First-principles data

(11-20)-oriented ordered In0.5Ga0.5Te surface [R-3m], 4.2 Å thick by RPBE -> surface energy 0.00 J m⁻²
TiSiC2 [P63mc], (11-20) surface, 6.4 Å film by PBE -> surface energy 1.79 J m⁻²
(11-20)-oriented Mg3SSe2 surface [P3m1], 6.2 Å thick by PBEsol -> surface energy 0.56 J m⁻²
(100)-oriented ordered MgSn0.5Si0.5N2 surface [I-4], 7.1 Å thick by PET-MAD-S 1.6 (machine-learned potential) -> surface energy 3.14 J m⁻²